[HSE06] ZnMn2SnO6 [R3], neutral Mn vacancy (site 1 of 2), 40-atom cell, from the pure elements (remark: doubtful: it includes the strain energy of another functional's geometry): ΔE_f = 5.33 eV
[EAM (force field)] Ag2Cu3 [P4/nmm, #129] (remark: doubtful: it relaxed to a cell whose proportions differ from the given one's by over 8%; without LO-TO splitting): highest phonon wavenumber at q = 0 (without LO–TO splitting) = 245 cm^-1
[r²SCAN+SOC] WMoGe2Si2 [Amm2, #38]: electronic DOS in a window of about ±0.2 eV centered on the Fermi energy = 0.096 states/eV per atom
[SevenNet-l3i5 (machine-learned potential)] Sc3PdGa2 [P4/mmm]: elastic modulus C44 = 19.43 GPa, Poisson's ratio (Voigt–Reuss–Hill average) = 0.426, longitudinal sound speed in the polycrystalline material = 4.138 km s⁻¹, shear sound speed (polycrystalline) = 1.488 km s⁻¹, Θ_D (elastic) = 189.3 K
[BEEF-vdW] Hf3Zn3N [Fd-3m, #227] (remark: doubtful: it includes the strain energy of another functional's geometry): enthalpy of formation = -0.67 eV atom⁻¹
[HSE06] RhPt3In, (001) film, about 8 Å thick ({110} on the underlying tetragonal axes) (remark: doubtful: this k-mesh is coarse for a metal): work function φ = 5.04 eV
[HSE06] Ca3Au4Ge2 [C2/m, #12], neutral gold-site vacancy (9-fold site), 36-atom cell, from the pure elements (remark: doubtful: it includes the strain energy of another functional's geometry): ΔE_f = 1.36 eV
[revTPSS] Ag2V3S6Te [P-62m]: electronic DOS in a window of about ±0.4 eV centered on the Fermi energy = 0.442 states/eV per atom
[r2SCAN] Ni4Zn [R-3m, #166] (remark: doubtful): net magnetic moment μ = 0.47 Bohr magnetons per atom
[r2SCAN] HfTi5Ni4Zn2 [I4/mmm, #139]: electronic DOS in a window of about ±0.4 eV centered on the Fermi energy = 1.022 states/eV per atom
[HSE12+SOC] LiTlZnSe2(010) surface [C2/m, #12], 8.3 Å film: calculated E_g = 2.80 eV
[mBEEF] Ti2PdZn(100) surface [I4/mmm, #139], 5.8 Å film: electronic DOS in a window of about ±0.2 eV centered on the Fermi energy = 1.247 states/eV per atom